- gaseous MgCp(NHtBu)⁺, doublet, cation of: (tert-butylamido)(cyclopentadienyl)magnesium: ωB97X-D3(BJ) magnesium–carbon distance (centre to ligand) 2.251 Å, Mg-N internuclear distance 2.053 Å, ∠(Cp_cent–Mg–N) 172 deg